{"compound": "CaAuF5", "space_group": "P-1", "method": "DFT-PBEsol", "average volume per atom [Å³ per atom]": 17.5}
{"compound": "LuTaO4", "space_group": "Cmc21", "method": "MACE-MPA-0 (machine-learned potential)", "formation energy [eV per atom]": -3.39}